Computed values

adsorbed H₂S on clean MgO(100), associative (non-dissociative) adsorption at 0.71 nm⁻² | RPA+rSE@PBEsol//r2SCAN+rVV10 (remark: at best metastable, as a reacted form is lower in r2SCAN+rVV10) | E_ads (negative for stable adsorption): -0.28 eV
O vacancy near the SiO₂/Si(001) interface (model 2), 1.4 Å into the amorphous SiO2 from interface 1, total charge +1, reaction: Si-H-Si → Si-Si + H on a nearby anion | DFT-r2SCAN (remark: one path at one site in one model; only H's modes are counted; not checked against measurements) | ZPE correction to E_a,fwd with ordinary hydrogen (protium): -0.066 eV | ZPE correction to E_a,fwd with D in place of H: -0.046 eV | ZPVE correction to the reverse reaction barrier with H: -0.167 eV | zero-point correction to the reverse barrier with deuterium: -0.118 eV | zero-point energy contribution to ΔE of reaction, with hydrogen: 0.101 eV | difference in zero-point energy between products and reactants, with deuterium: 0.072 eV
gas-phase dissociative ionization e⁻ + Si(iBu)F2 → SiF2⁺ + iBu + 2 e⁻ | B2GP-PLYP-D3(BJ)//ωB97X-D3(BJ) (remark: not checked against measurements) | thermochemical threshold E_th(0 K): 12.31 eV
the gas-phase ion-pair formation e⁻ + SiF3(OEt) → SiF2(OEt)⁺ + F⁻ + e⁻ | PBE0-D3(BJ)//ωB97X-D3(BJ) (remark: not checked against measurements) | thermochemical threshold E_th(0 K): 11.35 eV
interstitial Rh in amorphous Ni₅₅W₄₅, optimized from starting points in the largest free-volume pockets, avg. over sites | RPBE on r2SCAN geometries (remark: not checked against measurements; a learned potential made the glass) | E_sol (ref. bulk Rh): -0.22 eV
Ba-alloyed SrTiO₃ perovskite with 4 Ba on the Sr sublattice per 8 formula units, one quasi-random cell, (001) film clamped to the lattice of SrRuO3, space group P42mc | HSE06 on r2SCAN+rVV10 geometries (remark: not checked against measurements; for one orientation of the dopants) | calculated band gap: 3.4 eV
Cl-covered Si(111), reaction SiH4(g) + Cl* → H* + SiH3Cl(g) (exchange with a surface group; the two bonds swap partners) at a surface Si atom, 1.15 nm² cell | r2SCAN+rVV10 | ΔE_ZPE of the intrinsic activation barrier (adsorbed state → TS): 0.01 eV | ZPE(TS) − ZPE(separated reactants): 0.03 eV | change in the pre-reaction adsorption energy on including ZPE: 0.02 eV | zero-point correction to ΔE_rxn, from the separated reactants to the separated products: 0.03 eV
aqueous [ReO2(O2)(OH)(H2O)], roughly octahedral, singlet, ligand bound by 2 O; ligand, in any protonation state: peroxide | B3LYP-D4/C-PCM with 12 explicit outer waters (remark: a species may have a lower form; a species often fell apart among outer waters) | mean length of the bonds between Re and ligand O: 1.950 Å | ⟨r(Re–O_oxo)⟩: 1.715 Å | ⟨r(Re–O_OH)⟩: 1.835 Å | average rhenium–water bond length: 2.329 Å | number of H-bonds donated by the solute to the outer waters: 3 | H-bond count with outer waters (solute as acceptor): 3
CHCHCH(a) → C₂H₂(a) + CH(a) at the Si-terminated TaSi₂(10-12) surface | optB88-vdW//rev-vdW-DF2 (remark: the same calculation in rev-vdW-DF2 missed its lab check; the surface itself rearranges) | activation energy from the adsorbed reactant: 0.87 eV
gaseous W(C6H6), name: (benzene)tungsten | binary-encounter-Bethe (BEB) theory on Hartree-Fock orbitals with an ωB97M-V threshold (remark: not checked against measurements; Hartree-Fock's electronic state may differ from DFT's; a ground state's spin is unsure) | maximum total EI cross section: 19.7 Å² | electron ionization (EI) cross-section peak energy: 66 eV
low-density a-InGaZnO₄ (ρ = 4.75 g/cm³), In atom (bonded to 5 O; 3.85 Å from the defect) at interstitial H (charge -1; as H on metal; nearest metals Ga at 1.5 Å, In at 3.0 Å, Ga at 3.2 Å, Ga at 3.4 Å and Ga at 3.5 Å) | DFT-r2SCAN (remark: not checked against measurements; a learned potential made the glass; usually not the lowest form at this charge; without the cell's charged background, about 0.2 eV higher per unit of positive charge; with the core hole its sign may differ) | ΔE_B(In 1s, initial state) with respect to the pristine-film In average: -0.56 eV | defect-induced initial-state shift in the In 1s binding energy of the same atom: -0.21 eV
oxygen vacancy (V_O) close to the interface between amorphous Al₂O₃ and amorphous InGa₃Zn₂O₈, 1.9 Å into the amorphous Al2O3 from interface 2, total charge +1, reaction: H in the O vacancy → the vacancy + H on a nearby anion | r2SCAN + transition-state theory with a kT/h prefactor (remark: one path at one site in one model; not checked against measurements) | log10(k_f/s⁻¹) with zero-point energy correction at 125 °C: -20.2 | log10(k_f/s⁻¹) with zero-point energy correction at 400 °C: -6.5 | zero-point-corrected log10 of the reverse reaction rate in s⁻¹ at 125 °C: 6.8 | zero-point-corrected log10 of the reverse reaction rate in s⁻¹ at 400 °C: 9.5
Ge in place of one Si atom 4.4 Å below the Co/Si-terminated CoSi(100) surface | rev-vdW-DF2 (remark: this method missed its lab check on pure metals; the clean slab may be magnetic) | substitutional formation energy E_form (Ge supplied by solid germanium, Si removed to solid silicon): 0.96 eV
Al(CH3CH(CH2)CH3)2(Me-amd) adsorbed on Al-terminated θ-CuAl2(001), Me-amd: N,N'-dimethylacetamidinate | r2SCAN+rVV10//rev-vdW-DF2 (remark: the same calculation in rev-vdW-DF2 missed its lab check on binding energies) | adsorption Gibbs free energy ΔG_ads(T, p) at T = 200 °C and p = 10 Pa, harmonic approximation: -0.34 eV | adsorption Gibbs free energy ΔG_ads(T, p) at T = 300 °C and p = 10 Pa, harmonic approximation: 0.03 eV | adsorption Gibbs free energy ΔG_ads(T, p) at T = 400 °C and p = 10 Pa, harmonic approximation: 0.39 eV
amorphous multicomponent oxide with In, Ga and Zn cations in a mole ratio of 2:1:1, In atom (bonded to 6 O; 3.24 Å from the defect) at an O vacancy holding two H (charge 0; as two H on metals; the missing O was bonded to 1 In, 1 Ga and 1 Zn; nearest metals Zn at 1.5 Å, Ga at 2.0 Å, In at 2.2 Å, Ga at 2.8 Å and Zn at 3.7 Å) | LAK on r2SCAN geometries (remark: such values missed their lab check, which had only other elements; a learned potential made the glass) | C_Q (e²qQ/h) of ¹¹⁵In: 192 MHz
bare Mo(110) surface relative to amorphous Ta₂O₅ with 4.7 OH nm⁻², initial uptake of MoO2Br2 with no inhibitor, precursor pressure at the surface 10 Pa | transition-state theory on r2SCAN+rVV10 (no better than guessing on published processes) (remark: this method missed its lab check on sticking probabilities; first steps on ideal surfaces, not a film's selectivity; one patch of a glass that a learned potential made; the slab has a lower form; this approach missed its lab check on selectivity; uptake on Mo(110) may be too high) | log10 of the uptake rate ratio of Mo(110) to Ta₂O₅ at 250 °C: 0.0 | log10 of the uptake rate ratio of Mo(110) to Ta₂O₅ at 400 °C: 0.0 | log10 of the uptake rate ratio of Mo(110) to Ta₂O₅ at 550 °C: 0.1
monoclinic gallium(III) oxide, Pt-for-Ga substitution (Pt_Ga), lowest-energy configuration for each charge state | DFT-HSE06 (remark: not checked against measurements) | (1−/0) thermodynamic transition level above the valence band edge: 4.08 eV | ∂(ε(0/-1) − E_VBM)/∂P: 20 meV/GPa | ∂(E_CBM − ε(0/-1))/∂P: 26 meV/GPa
the reaction MoOBr* → MoBr* + O* on Si-terminated tetragonal MoSi2(112) precovered with 12.1 O per nm², 1.24 nm² cell | harmonic transition-state theory on r2SCAN+rVV10//rev-vdW-DF2 (remark: the same calculation in rev-vdW-DF2 missed its lab check on clean surfaces' barriers; the surface itself rearranges; the layer rearranges into a higher form than its reference, and a lower one may exist; the layer has a lower arrangement that the search missed; the barrier may be too high, as the path starts above the reactants' lowest state; may include a further rebuilding of the surface; may be too fast, as any rise to the separated fragments isn't counted) | lg(k_fwd/s⁻¹) at 200 °C: -11.5 | lg(k_fwd/s⁻¹) at 300 °C: -7.3 | lg(k_fwd/s⁻¹) at 400 °C: -4.3
short-circuited CoSi₂/o-Hf₀.₅Zr₀.₅O₂/CoSi₂ heterostructure (polar Pca2_1 phase, Si-terminated electrodes, all layers (111)-oriented), 6 cation planes thick, ordered alloy, fluorite-type CoSi2 strained to fit the film, abrupt single-domain model, polarization counted from cubic fluorite, at the interface that the polarization points toward | r2SCAN+rVV10 (remark: not checked against measurements) | areal number density of film O to electrode Si contacts: 4.4 per nm² | length of the shortest contact between oxygen in the film and silicon in the electrode: 1.71 Å | mean interfacial bond length between film O and electrode Si: 1.75 Å | areal number density of film Zr to electrode Si contacts: 8.8 per nm² | length of the shortest contact between zirconium in the film and silicon in the electrode: 3.01 Å | mean interfacial bond length between film Zr and electrode Si: 3.16 Å
a-Si₃N₄ slab terminated by NH₂ (4.3 nm⁻²) and NH (4.3 nm⁻²), reaction [C2H3O2]* + Hf(NEtMe)4 → NEtMe* + [C2H3O2]Hf(NEtMe)3 (Hf(NEtMe)4 = tetrakis(ethylmethylamido)hafnium) at a full inhibitor layer of acetic acid (bound by AcOH + NH2* → C2H3O2* + NH3; 4.3 per nm²), less one molecule per cell,, in-plane cell area 1.16 nm² | optB88-vdW//r2SCAN+rVV10 (remark: not checked against measurements; from a constrained structure, not a true saddle; its edge-sharing tetrahedra may be unusually reactive; one patch of a glass that a learned potential made; the slab has a lower form) | saddle-point energy relative to the isolated reactants: 0.64 eV
the reaction RuO(OH)* → RuO2* + H* on Ru/Si-terminated CsCl-type RuSi(110) | harmonic transition-state theory on r2SCAN+rVV10//rev-vdW-DF2 (remark: the same calculation in rev-vdW-DF2 missed its lab check on barriers) | lg(k_fwd/s⁻¹) at 200 °C: 0.2 | lg(k_fwd/s⁻¹) at 300 °C: 2.4 | lg(k_fwd/s⁻¹) at 400 °C: 4.0
amorphous SiO2 with 4.1 OH per nm², C atom (bonded to 2 H, N and C; C-N 1.46 Å, C-C 1.52 Å; one of 3 alike) of intact adsorbed Hf(NEtMe)4, coverage 0.69 per nm² | PBEsol ΔSCF on r2SCAN+rVV10 geometries (remark: not checked against measurements; one small patch, and a learned potential made the glass; the surface is metastable, as it has a lower form; at best metastable, as a reacted form is lower) | XPS chemical shift of C 1s vs. C bonded to 2 H, N and C in Hf(NEtMe)4(g): 0.01 eV
atomic H adsorbed on Mo(110) precovered with 4.6 H per nm², 1.75 nm² cell | optB88-vdW//rev-vdW-DF2 (remark: the same calculation in rev-vdW-DF2 missed its lab check on clean surfaces) | reaction energy of formation from gaseous H₂: -0.70 eV
the gas-phase dissociative electron attachment e⁻ + Ti(OMe)4(OH2) → Ti(OMe)3(OH2) + OCH3⁻ | B2GP-PLYP-D3(BJ)//ωB97X-D3(BJ) (remark: not checked against measurements) | thermochemical threshold E_th(0 K): 2.57 eV